* tetragonal BeMgSi$_{2}$As$_{4}$ in I$\bar{4}$, no. 82: Boltzmann equation in r2SCAN fraction of the phonon thermal conductivity carried by interband tunneling at 300 K (r2SCAN BTE) 0.31 %, lattice thermal conductivity anisotropy ratio κ$_{max}$/κ$_{min}$ at 300 K (BTE, r2SCAN) 1.01, worst-direction phonon thermal conductivity k$_{ph}$ at 300 K (Boltzmann transport, r2SCAN) 30.51 W/(m·K), r2SCAN BTE mode-averaged phonon linewidth normalized by frequency at 300 K 0.42 %, orientation-averaged phonon thermal conductivity at 300 K from r²SCAN Boltzmann transport calculations 30.61 W/(m·K), average lattice thermal conductivity at 300 K for a grain size of 20 nm (r2SCAN) 4.83 W/(m·K)
* cubic Pt$_{2}$Te in Fm$\bar{3}$m, no. 225: r2SCAN+rVV10 atomic volume 20.0 Å³ per atom
* rhombohedral Co$_{6}$Fe in R$\bar{3}$, no. 148: Meep, on r2SCAN wire-grid PER at 248 nm 18.1 dB, wire-grid polarizer transmittance at 248 nm 47 %
* orthorhombic Pu$_{2}$Si$_{3}$ in Cmcm, no. 63: r2SCAN meta-GGA bandwidth of hyperbolic dispersion 0.00 eV, C* value in CIELAB colour space 5, lightness in CIE L*a*b* colour space 76.6, a* (+ red, − green) -1, b* 5, smallest principal plasma frequency ħω_p 0.37 eV
* rhombohedral Pd$_{4}$Rb$_{3}$F$_{12}$ in R$\bar{3}$m, no. 166: HSE06 hybrid DFT computed E$_{gap}$ 0.00 eV
* monoclinic NiZr$_{2}$Ge$_{2}$ in C2/m, no. 12: linear response in r2SCAN electron-phonon interaction constant λ 0.47
* tetragonal Ga$_{2}$AgNaO$_{4}$ in I$\bar{4}$, no. 82: r2SCANh static dielectric constant 7.9
* tetragonal HgLiRbTe$_{2}$ in I$\bar{4}$m2, no. 119: r2SCAN+rVV10 total magnetic moment per atom 0.00 μB/atom